DFT results

1. tetragonal PbSc2O2 [I4/mmm]: r2SCAN meta-GGA total magnetic moment per atom 0.00 μ_B/atom
2. tetragonal Zr5MoZn4 [P4/mmm]: r2SCAN meta-GGA shear modulus 46 GPa, Young's modulus of elasticity 123 GPa